Calculated properties

formula; case; method; remark; initial-state O 1s core-level binding energy shift relative to the O average in the defect-free film [eV]; defect-induced initial-state shift in the O 1s binding energy of the same atom [eV]
InGaZnO₄ in the amorphous phase; "O atom (bonded to 1 Ga and 2 Zn; 2.74 Å from the defect) at an O vacancy holding two H (charge +2; as one H on metal and a hydroxyl; the missing O was bonded to 2 Ga and 1 Zn; nearest metals Ga at 1.8 Å, Ga at 1.9 Å, Zn at 2.5 Å, Zn at 3.9 Å and Ga at 3.9 Å)"; r2SCAN; "not checked against measurements; a learned potential made the glass; without the cell's charged background, about 0.2 eV higher per unit of positive charge; with the core hole its sign may differ"; -0.21; 0.13